Calculated properties

formula; symmetry; method; remark; formation energy [eV per atom]
rhombohedral Ba3Sn2GeF18; #155; vdW-DF2; doubtful: it includes the strain energy of another functional's geometry; -3.20
trigonal magnesium hexafluorogermanate; #163; AM05; doubtful: it includes the strain energy of another functional's geometry; -2.78
tetragonal Au2AgIn; #139; SevenNet-l3i5 (machine-learned potential); -; -0.14
Na3CrBr6; P-31c; r2SCAN+rVV10; doubtful: it includes the strain energy of another functional's geometry; -1.66
tetragonal ordered In0.8Ga0.2Sb; #82; vdW-DF-C09; -; -0.06
monoclinic Li2CdPbO4; #10; RPA@r2SCAN; -; -1.47
tetragonal Ca4PbO5; #79; GGA-PBEsol; -; -2.60
monoclinic AuSi4P2; #12; RPA@r2SCAN; -; 0.15